1. hydroxylated α-cristobalite SiO$_{2}$(101) (4.9 single silanols/nm²) after adsorption of 4.9 HCl/nm², 1.63 nm² cell: r²SCAN+rVV10 initial-state mean Bader charge of the surface silicon atoms that go on to bond 1 added Cl 3.35 e, mean Bader charge of surface Si bonded to 1 added Cl, after modification 3.29 e, avg. Si-O back bond length, surface before modification, intact bonds, surface Si with 1 added Cl 1.617 Å, mean Si–O back-bond length after modification, intact back bonds of surface Si bonded to 1 added Cl 1.612 Å
2. the gas-phase dissociative ionization e⁻ + AlMe(OH)2 → AlMe(OH) + OH⁺ + 2 e⁻: ωB97M-V//ωB97X-D3(BJ) (remark: not checked against measurements) 0 K thermochemical threshold energy 18.57 eV
3. dissociation of adsorbed Al(CH$_{3}$CH(CH$_{3}$)O)Cl into adsorbed Al(CH$_{3}$CH(CH$_{3}$)O) and adsorbed Cl on the Al-terminated Al$_{3}$Ti(110) surface: optB88-vdW//rev-vdW-DF2 (remark: the same calculation in rev-vdW-DF2 missed its lab check; the top lies below the separated reactants or products) forward barrier E$_{a}$,fwd, referenced to the adsorbed reactant 0.91 eV
4. amorphous InGaZnO$_{4}$ cooled from the melt at 270 K/ps, Zn atom (bonded to 5 O; 2.66 Å from the defect) at interstitial H (charge +1; as a hydroxyl; nearest metals In at 2.5 Å, Zn at 2.5 Å, Zn at 2.7 Å, Zn at 2.7 Å and In at 2.7 Å): LAK on r²SCAN geometries (remark: such values missed their lab check; a learned potential made the glass; the sign means little, as η is near 1) QCC C_Q for Zn-67 -8.9 MHz
5. hydroxylated α-Al2O3(0001), with 15.3 bridging OH per nm², C atom (in C6H15O3Si; bonded to 2 H, O and C; one of 3 alike) of the adsorbed product of the step O-H* + Si(OEt)4 → O-Si(OEt)3* + EtOH, coverage 0.73 per nm²: r²SCAN on r²SCAN+rVV10 geometries (remark: the product may have lower forms) ground-state QTAIM charge of C 0.51 e, Bader atomic charge q(C) in the core-hole final state, hole charge counted -0.57 e, adsorbate's uptake of Bader electrons in response to core ionisation (overstates the charge transfer) 0.10, initial-state ΔBE(C 1s) range across like atoms (max − min) 0.20 eV
6. O$_{3}$_ads on rhodium (211): r²SCAN+rVV10//rev-vdW-DF2 (remark: the same calculation in rev-vdW-DF2 missed its lab check on binding energies; some starts fell apart, so it may be short-lived; the slab's lower magnetic state isn't used) Gibbs free energy change on adsorption (harmonic) at 200 °C and 10 Pa -2.23 eV, Gibbs free energy change on adsorption (harmonic) at 300 °C and 10 Pa -2.00 eV, Gibbs free energy change on adsorption (harmonic) at 400 °C and 10 Pa -1.77 eV
7. CCH$_{2}$CH$_{2}$CO_ads on ruthenium (0001): rev-vdW-DF2 net Bader charge of the adsorbate -0.76 e, ΔWF on adsorption, 1.02 nm² per adsorbate -0.61 eV, ω$_{max}$ of the adsorbate (harmonic) 2977 1/cm
8. Si(100)-2×1 covered by OH and H (one each per dimer), same-side OH arrangement along the dimer row, reaction O-H* + SiMe3(NMe2) → O-SiMe3* + HNMe2 (first ligand exchange), 1.18 nm² cell: r²SCAN+rVV10 transition-state interatomic distance of the H–N bond made in the reaction 1.03 Å, transition-state interatomic distance of the Si–O bond made in the reaction 2.25 Å, TS bond length of the O–H bond that is cleaved 1.76 Å, TS bond length of the Si–N bond that is cleaved 1.92 Å, minimum possible magnitude of the imaginary frequency at the saddle point 109 1/cm